First-principles data

compound; space group; case; method; remark; result
NiCuSi; No. 216; -; PBEsol; without LO-TO splitting; top optical phonon 322 cm⁻¹
Co3NiSi8; No. 139; neutral C_i, supercell of 24 atoms; r2SCAN; -; density of states within about 0.4 eV of the Fermi level 0.169 states/eV per atom